First-principles data

formula & space group & functional & remark & ΔH$_f$ [eV/atom] & expt. \\
\hline
tetragonal SiIn & I$\bar{4}$m2, No. 119 & r2SCAN meta-GGA & doubtful: it includes the strain energy of another functional's geometry & 0.5 & - \\
trigonal GeScSb$_3$Te$_7$ & P3m1, No. 156 & DFT (PBEsol) & doubtful: it includes the strain energy of another functional's geometry & -0.3 & - \\
monoclinic B$_6$N$_5$As & Cm, No. 8 & TPSS & doubtful: it includes the strain energy of another functional's geometry & -0.7 & - \\
cubic GeTe & F$\bar{4}$3m, No. 216 & DFT (PBE) & - & 0.2 & GeTe (R3m): formation enthalpy -33.4 kJ/mol (298 K) \\